First-principles data

| Compound | Space group | System | Theory | Result |
|---|---|---|---|---|
| (NS2)(AsF6) | C2/m | - | HSE06 | calculated least direct gap 3.36 eV |
| Sr3CuO4F | P4/mbm | temperature: 300 | Boltzmann equation in PET-MAD, on a structure that the potential relaxed and DFT didn't | mean width of the phonons, as a share of their frequency, at 300 K by the Boltzmann equation in a learned potential 14.67 % |